Task: estimate the DFT-LDA result for D022 Mn₃Ga (space group I4/mmm) (remark: doubtful).
Answer: volume 11.1 Å³/atom

Q: What does PET-MAD-S 1.6 (machine-learned potential) give for orthorhombic WMo₃N₄ (space group Fmm2) (uniaxially strained by -0.8% along [010])?
A: The volume is 10.1 Å³/atom.